First-principles data

Ni4AgPdSn8 (C2/m); r²SCAN; shortest distance from Ag to its first shell of neighbours: 2.633 Å; longest distance from Ag to its first shell of neighbours: 2.886 Å
Se$_{4}$SnZr (#10), in the unit cell of ZrPtSe$_{4}$; rev-vdW-DF2; density of states within about 0.2 eV of the Fermi level: 0.159 states/eV per atom